First-principles data

At the ωB97M-V/SMD//B3LYP-D4 with no outer waters level, [CrO2(C3H3O4)(OH)](aq) (tetrahedral, singlet, ligand bound by 1 carboxyl O, protonated at carboxyl O; ligand, in any protonation state: malonate) shows an intrinsic atomic orbital charge on Cr of 1.49 e, an intrinsic atomic orbital charge on the malonate ligand of -0.43 e, a mean intrinsic atomic orbital charge per oxo ligand of -0.41 e, an intrinsic atomic orbital charge on the hydroxide ligand of -0.24 e and an intrinsic atomic orbital charge on the most positive H of 0.443 e.